- Al2BiO6Sc (space group No. 146), -1.6% uniaxial strain along [0001]: mBJ conduction-band effective mass 0.69 mₑ
- ordered CdS0.75Se0.25 (space group No. 160), +2% biaxial strain in the (0001) plane, other dimensions held: GGA-PBE conduction-band effective mass 0.09 mₑ
- AlB2N3 (space group No. 8), at 2 GPa: DFT-LDA conduction-band effective mass 0.78 mₑ
- ordered MgS0.6Se0.4 (space group No. 160): GGA-PBEsol conduction-band effective mass 0.23 mₑ
- Ba2BiO6Ta (space group No. 25): r2SCAN+rVV10 (remark: doubtful) conduction-band effective mass 1.78 mₑ
- ordered In0.5Ga0.5S0.5Se0.5 (space group No. 160): r2SCAN+D3(BJ) conduction-band effective mass 0.16 mₑ
- PbGe2Si3N8 (space group Pm): GGA-PBEsol conduction-band effective mass 0.42 mₑ
- AlAsO3 (space group No. 160), at 3 GPa: PBEsol+D3(BJ) conduction-band effective mass 0.64 mₑ